rev-vdW-DF2 run on CH3O adsorbed on Ru(0001) precovered with 1.9 chd per nm², 1.59 nm² cell, chd: 1,3-cyclohexadiene finished: shortest bond from adsorbate O to surface Ru = 2.14 Å, C-H bond length within the adsorbate = 1.10 Å, C-O bond length within the adsorbate = 1.43 Å